First-principles data

* TiPd7 (Fm-3m), +3% biaxial strain in the (001) plane: HISS N(E) within ~0.2 eV of EF 0.520 states/eV per atom, strain energy 15.37 meV/atom, average in-plane stress (σxx + σyy)/2 (tensile > 0) 4.937 GPa
* Bi2WO6 (Aea2): PBEsol (remark: doubtful: two programs disagree under PBEsol) computed energy gap 1.97 eV